Q: What does r2SCAN meta-GGA give for Cd(BF4)I (space group C2)?
A: The maximum eigenvalue of the hole effective-mass tensor is 40.07 m_e, the splitting between the top two valence bands at the VBM is 0.66 eV, the smallest splitting between the lowest and next conduction bands near the conduction band minimum is 3.16 eV and the minimum VB1–VB2 splitting over states near the VBM is 0.54 eV.

Task: estimate the r2SCAN+rVV10 result for Tl2PdCl3F (space group Amm2).
Answer: maximum eigenvalue of the hole effective-mass tensor 0.66 m_e, splitting between the top two valence bands at the VBM 0.64 eV, smallest splitting between the lowest and next conduction bands near the conduction band minimum 2.35 eV and minimum VB1–VB2 splitting over states near the VBM 0.55 eV

Q: What does r2SCAN meta-GGA give for K2CdI2F2 (space group I4/mmm)?
A: The maximum eigenvalue of the hole effective-mass tensor is 13.42 m_e, the splitting between the top two valence bands at the VBM is 0.00 eV, the smallest splitting between the lowest and next conduction bands near the conduction band minimum is 3.00 eV and the minimum VB1–VB2 splitting over states near the VBM is 0.00 eV.

Q: What does r2SCAN+rVV10 give for PbCuBS3 (space group P213)?
A: The maximum eigenvalue of the hole effective-mass tensor is 2.49 m_e, the splitting between the top two valence bands at the VBM is 0.22 eV, the smallest splitting between the lowest and next conduction bands near the conduction band minimum is 0.33 eV, the minimum VB1–VB2 splitting over states near the VBM is 0.00 eV, the absolute CBM offset between spin channels is 0.00 eV and the energy separation between the VBM and the opposite-spin valence band edge is 0.00 eV.

Q: What does r2SCAN+rVV10 give for PbYCuS3 (space group Pnma)?
A: The maximum eigenvalue of the hole effective-mass tensor is 4.33 m_e, the splitting between the top two valence bands at the VBM is 0.08 eV, the smallest splitting between the lowest and next conduction bands near the conduction band minimum is 0.00 eV, the minimum VB1–VB2 splitting over states near the VBM is 0.00 eV, the absolute CBM offset between spin channels is 0.00 eV and the energy separation between the VBM and the opposite-spin valence band edge is 0.00 eV.

Q: What does r2SCAN+rVV10 give for Na2SnCl6 (space group P-31m)?
A: The maximum eigenvalue of the hole effective-mass tensor is 16.96 m_e, the splitting between the top two valence bands at the VBM is 0.18 eV, the smallest splitting between the lowest and next conduction bands near the conduction band minimum is 4.12 eV and the minimum VB1–VB2 splitting over states near the VBM is 0.00 eV.

Task: estimate the r2SCAN+rVV10 result for TeClF5 (space group P1).
Answer: maximum eigenvalue of the hole effective-mass tensor 40.34 m_e, splitting between the top two valence bands at the VBM 0.14 eV, smallest splitting between the lowest and next conduction bands near the conduction band minimum 4.95 eV and minimum VB1–VB2 splitting over states near the VBM 0.01 eV

Task: estimate the r2SCAN+rVV10 result for YInF6 (space group P21/m) (remark: or more).
Answer: maximum eigenvalue of the hole effective-mass tensor 50 m_e

Task: estimate the r2SCAN+rVV10 result for Li2PbF6 (space group R-3).
Answer: maximum eigenvalue of the hole effective-mass tensor 12.69 m_e, splitting between the top two valence bands at the VBM 0.19 eV, smallest splitting between the lowest and next conduction bands near the conduction band minimum 5.00 eV and minimum VB1–VB2 splitting over states near the VBM 0.02 eV

Task: estimate the r2SCAN+rVV10 result for SnCl2F2 (space group I4/mmm).
Answer: maximum eigenvalue of the hole effective-mass tensor 20.07 m_e, splitting between the top two valence bands at the VBM 0.00 eV, smallest splitting between the lowest and next conduction bands near the conduction band minimum 4.85 eV and minimum VB1–VB2 splitting over states near the VBM 0.00 eV

Task: estimate the r2SCAN+rVV10 result for Be3Ga7AlI16 (space group P1).
Answer: maximum eigenvalue of the hole effective-mass tensor 21.56 m_e, splitting between the top two valence bands at the VBM 0.22 eV, smallest splitting between the lowest and next conduction bands near the conduction band minimum 0.03 eV, minimum VB1–VB2 splitting over states near the VBM 0.11 eV, absolute CBM offset between spin channels 0.00 eV and energy separation between the VBM and the opposite-spin valence band edge 0.00 eV

Q: What does r2SCAN+rVV10 give for PbInF7 (space group P-1) (remark: or more)?
A: The maximum eigenvalue of the hole effective-mass tensor is 50 m_e.

Task: estimate the r2SCAN+rVV10 result for YBiCl6 (space group Amm2).
Answer: maximum eigenvalue of the hole effective-mass tensor 4.25 m_e, splitting between the top two valence bands at the VBM 0.29 eV, smallest splitting between the lowest and next conduction bands near the conduction band minimum 0.66 eV and minimum VB1–VB2 splitting over states near the VBM 0.11 eV

Task: estimate the r2SCAN+rVV10 result for SrBiO2Cl (space group Cmcm) (remark: or more).
Answer: maximum eigenvalue of the hole effective-mass tensor 50 m_e

Task: estimate the r2SCAN+rVV10 result for Rb2TiCl4F2 (space group C2/m).
Answer: maximum eigenvalue of the hole effective-mass tensor 19.94 m_e, splitting between the top two valence bands at the VBM 0.41 eV, smallest splitting between the lowest and next conduction bands near the conduction band minimum 0.56 eV and minimum VB1–VB2 splitting over states near the VBM 0.30 eV

Task: estimate the r2SCAN+rVV10 result for HgAl2O(BO3)2 (space group R32).
Answer: maximum eigenvalue of the hole effective-mass tensor 9.72 m_e, splitting between the top two valence bands at the VBM 0.00 eV, smallest splitting between the lowest and next conduction bands near the conduction band minimum 3.44 eV and minimum VB1–VB2 splitting over states near the VBM 0.00 eV

Q: What does r2SCAN+rVV10 give for GeClF3 (space group R3m)?
A: The maximum eigenvalue of the hole effective-mass tensor is 19.35 m_e, the splitting between the top two valence bands at the VBM is 0.03 eV, the smallest splitting between the lowest and next conduction bands near the conduction band minimum is 4.66 eV and the minimum VB1–VB2 splitting over states near the VBM is 0.00 eV.

Task: estimate the r2SCAN+rVV10 result for HgZn2F6 (space group Pbcn).
Answer: maximum eigenvalue of the hole effective-mass tensor 23.11 m_e, splitting between the top two valence bands at the VBM 0.02 eV, smallest splitting between the lowest and next conduction bands near the conduction band minimum 0.42 eV, minimum VB1–VB2 splitting over states near the VBM 0.00 eV, absolute CBM offset between spin channels 0.00 eV and energy separation between the VBM and the opposite-spin valence band edge 0.00 eV

Task: estimate the r2SCAN meta-GGA result for Ca2HgBr6 (space group R-3).
Answer: maximum eigenvalue of the hole effective-mass tensor 8.28 m_e, splitting between the top two valence bands at the VBM 0.23 eV, smallest splitting between the lowest and next conduction bands near the conduction band minimum 3.10 eV, minimum VB1–VB2 splitting over states near the VBM 0.00 eV, absolute CBM offset between spin channels 0.00 eV and energy separation between the VBM and the opposite-spin valence band edge 0.00 eV

Task: estimate the r2SCAN+rVV10 result for InAsO4 (space group I41/a).
Answer: maximum eigenvalue of the hole effective-mass tensor 13.26 m_e, splitting between the top two valence bands at the VBM 0.45 eV, smallest splitting between the lowest and next conduction bands near the conduction band minimum 4.03 eV and minimum VB1–VB2 splitting over states near the VBM 0.00 eV

Task: estimate the r2SCAN+rVV10 result for LiGaGeO4 (space group P4122).
Answer: maximum eigenvalue of the hole effective-mass tensor 4.86 m_e, splitting between the top two valence bands at the VBM 0.06 eV, smallest splitting between the lowest and next conduction bands near the conduction band minimum 2.07 eV, minimum VB1–VB2 splitting over states near the VBM 0.00 eV, absolute CBM offset between spin channels 0.00 eV and energy separation between the VBM and the opposite-spin valence band edge 0.00 eV

Q: What does r2SCAN meta-GGA give for monoclinic Pb3(PO4)2?
A: The maximum eigenvalue of the hole effective-mass tensor is 3.94 m_e, the splitting between the top two valence bands at the VBM is 0.26 eV, the smallest splitting between the lowest and next conduction bands near the conduction band minimum is 0.07 eV, the minimum VB1–VB2 splitting over states near the VBM is 0.01 eV, the absolute CBM offset between spin channels is 0.00 eV and the energy separation between the VBM and the opposite-spin valence band edge is 0.00 eV.

Task: estimate the r2SCAN+rVV10 result for Tl2InGaF6 (space group Fm-3m).
Answer: maximum eigenvalue of the hole effective-mass tensor 3.82 m_e, splitting between the top two valence bands at the VBM 2.83 eV, smallest splitting between the lowest and next conduction bands near the conduction band minimum 1.01 eV and minimum VB1–VB2 splitting over states near the VBM 2.67 eV

Task: estimate the r2SCAN+rVV10 result for CaSnO3 (space group R3c).
Answer: maximum eigenvalue of the hole effective-mass tensor 3.19 m_e, splitting between the top two valence bands at the VBM 0.34 eV, smallest splitting between the lowest and next conduction bands near the conduction band minimum 3.25 eV and minimum VB1–VB2 splitting over states near the VBM 0.24 eV